Simulation summary

Calculations on vacancy-mediated Sb diffusion on the Si sublattice in 4H-SiC (path: the lowest for long-range travel, charge -2) with DFT-HSE06 (remark: a rival form or path lies close; not checked against measurements) yield an activation volume for migration (positive when the barrier increases with pressure) of -2.7 Å³. Calculations on a surface O atom (bonded to Si, and to In of the adsorbate; 0.3 Å below the adsorbate-free surface's top heavy atom) beside reacted InMe2(OiPr) (turned into C5H14InO (with H from the slab, on O)) on α-cristobalite SiO2(101) surface with 4.9 single silanol groups per nm² (coverage 0.61 per nm²) with r²SCAN on r²SCAN+rVV10 geometries (remark: other products may be lower) yield a ground-state Bader charge of O of -1.52 e and a Bader charge of O with the core hole (hole charge included) of -0.86 e. Calculations on gaseous ReO2(NH2) (name: amidodioxorhenium) with ωB97X-D3(BJ) yield a Hirshfeld atomic charge of Re of 0.55 e, a Hirshfeld charge on each O atom of -0.30 e and a sum of Hirshfeld atomic charges in the amido ligand of 0.05 e. Calculations on the reaction Ru(chd)(CO)3 → C9H7O3Ru* + H* (by C-H scission, on the surface's metal atoms; Ru(chd)(CO)3 = tricarbonyl(1,3-cyclohexadiene)ruthenium) on bare TiN(100) (1.16 nm² cell) with r²SCAN+rVV10 (remark: not checked against measurements) yield an energy change from isolated reactants to adsorbed products, surface annealed of -1.18 eV.